| Compound | Space group | Case | Theory | Result |
|---|---|---|---|---|
| Zn2SnSiO6 | R3 | +2.4% biaxial strain in the (11-20) plane | r2SCAN | lattice constant c 13.57 Å; density 6.153 g/cm³; mean distance to the nearest neighbour 1.870 Å; shortest distance from O to its first shell of neighbours 1.777 Å; longest distance from O to its first shell of neighbours 2.059 Å; strain normal to the (11-20) plane -1.826 % |
| TiNiSi4 | P4/mmm | +1.6% biaxial strain in the (100) plane | r2SCAN | lattice constant c 7.015 Å; density 4.073 g/cm³; mean distance to the nearest neighbour 2.408 Å; shortest distance from Ni to its first shell of neighbours 2.354 Å; longest distance from Ni to its first shell of neighbours 2.368 Å; strain normal to the (100) plane -1.060 % |